Simulation summary

| Crystal | Case | Functional | Remark | Result |
|---|---|---|---|---|
| W_Ti defect at a depth of 1.0 Å in Si-terminated C49-TiSi2(021) | a < c < b setting | rev-vdW-DF2 | the real surface would probably be partly covered by its own adatoms | height of W above the clean surface's top atoms -1.26 Å; displacement of W from the lattice site 0.21 Å; distance from W to the nearest Si 2.49 Å; Bader charge of W 0.17 e; largest displacement of a host atom 0.15 Å |
| amorphous Ta60Al15N25 | melt-quenched | PBEsol | a learned potential made the glass | density of states at the Fermi level 0.48 states/(eV atom) |